DFT results

When C14H12F12I2N2 in P-1, No. 2 (at 4 GPa) is calculated with DFT-LDA (remark: doubtful), the mh* (harmonic average over directions) is 2.422 m0.